TiMo3S5Se3 [P3m1], on the lattice of TiSn3S5Se3 by HSE06 -> net spin moment 0.3 μB per atom
ZrNi2Ag3 [P6/mmm], on the lattice of ZrNi2Zn3 by r2SCAN+rVV10 -> net spin moment 0.0 μB per atom